Ta2BP (11-20) surface (P63/mmc), film thickness 6.6 Å; DFT-HSE06 (remark: doubtful: it includes the strain energy of another functional's geometry); surface energy γ: 3.38 J m⁻²